1. C4Hf2NbTa [C2/m], neutral missing carbon atom (VC) (site 4 of 4), calculated in a cell of 32 atoms: GGA-PBE (remark: doubtful: it relaxed to a cell whose proportions differ from the given one's by over 8%) density of states within about 0.4 eV of the Fermi level 0.298 states/eV per atom
2. NiAl3 [R-3m]: GGA-PBEsol volume 14.2 Å³ per atom